First-principles data

compound	space group	functional	result
monoclinic bismuth tetratitanate	C2/m	the study of doping limits (r2SCAN, against HSE06's band edges)	n-type Fermi-level pinning position below the conduction band edge 0.60 eV; p-type doping limit relative to the valence band maximum 1.49 eV
monoclinic Ag4CdGe2S7	Cc	the study of doping limits (r2SCAN+rVV10, against HSE06's band edges)	n-type Fermi-level pinning position below the conduction band edge 0.71 eV; p-type doping limit relative to the valence band maximum 0.50 eV
LaGaSe2	Pm	the study of doping limits (r2SCAN+rVV10, against HSE06's band edges)	n-type Fermi-level pinning position below the conduction band edge 0.11 eV
tetragonal CuAlSnSe4	I-4	the study of doping limits (r2SCAN, against HSE06's band edges)	n-type Fermi-level pinning position below the conduction band edge 0.52 eV; p-type doping limit relative to the valence band maximum 0.36 eV
orthorhombic CsLaZnTe3	Cmcm	the study of doping limits (r2SCAN+rVV10, against HSE06's band edges)	n-type Fermi-level pinning position below the conduction band edge 0.34 eV; p-type doping limit relative to the valence band maximum 0.08 eV; lower of the n-type and p-type doping limits 0.08 eV
orthorhombic Cu2CdSnTe2Se2	Fmm2	the study of doping limits (r2SCAN+rVV10, against HSE06's band edges)	n-type Fermi-level pinning position below the conduction band edge 0.13 eV; p-type doping limit relative to the valence band maximum -0.10 eV; lower of the n-type and p-type doping limits -0.10 eV
CsAuGeSe3	C2/m	the study of doping limits (r2SCAN+rVV10, against HSE06's band edges)	n-type Fermi-level pinning position below the conduction band edge 0.149 eV
monoclinic Ag2In2GeS6	Cc	the study of doping limits (r2SCAN, against HSE06's band edges)	n-type Fermi-level pinning position below the conduction band edge 0.18 eV; p-type doping limit relative to the valence band maximum 0.70 eV
tetragonal Cu2InGaS4	I-42m	the study of doping limits (r2SCAN, against HSE06's band edges)	n-type Fermi-level pinning position below the conduction band edge 0.01 eV; p-type doping limit relative to the valence band maximum -0.24 eV
hexagonal scandium oxysulfide	P63/mmc	the study of doping limits (r2SCAN, against HSE06's band edges)	n-type Fermi-level pinning position below the conduction band edge -0.51 eV; p-type doping limit relative to the valence band maximum -0.02 eV
tetragonal BaBe2N2	I4/mcm	the study of doping limits (r2SCAN, against HSE06's band edges)	n-type Fermi-level pinning position below the conduction band edge -1.22 eV
monoclinic Cu2B2Te3Se	C2	the study of doping limits (r2SCAN, against HSE06's band edges)	n-type Fermi-level pinning position below the conduction band edge 1.62 eV; p-type doping limit relative to the valence band maximum -1.10 eV
orthorhombic BiInTe	Pnma	the study of doping limits (r2SCAN, against HSE06's band edges)	n-type Fermi-level pinning position below the conduction band edge -0.12 eV; p-type doping limit relative to the valence band maximum -0.14 eV
tetragonal InAlSb2	P-4m2	the study of doping limits (r2SCAN+rVV10, against HSE06's band edges)	n-type Fermi-level pinning position below the conduction band edge -0.08 eV; p-type doping limit relative to the valence band maximum -0.55 eV
IrPS	P213	the study of doping limits (r2SCAN+rVV10, against HSE06's band edges)	n-type Fermi-level pinning position below the conduction band edge -0.14 eV; p-type doping limit relative to the valence band maximum 0.25 eV
rhombohedral TlY(BO3)2	R-3	the study of doping limits (r2SCAN, against HSE06's band edges)	n-type Fermi-level pinning position below the conduction band edge 0.79 eV